- cubic NaTh$_{3}$ [Pm-3m], (1 1 1) slab, film 14.3 angstroms in thickness: PBEsol calculated band gap 0.0 eV
- hexagonal Zr$_{12}$MnNiTe$_{4}$ [P-62m]: r2SCAN calculated band gap 0.0 eV
- Ra, (110) slab, ~11 Å thick, outermost Ra replaced by Hf: rev-vdW-DF2 calculated band gap 0.0 eV
- α-GeTe [R3m], (11-20) surface, 10.4 Å film: HSE06@PBE calculated band gap 0.8 eV [experiment: bulk GeTe (R3m): optical gap = 0.8 eV (crystalline, approximate absorption edge, probably Burstein-shifted above the true gap)]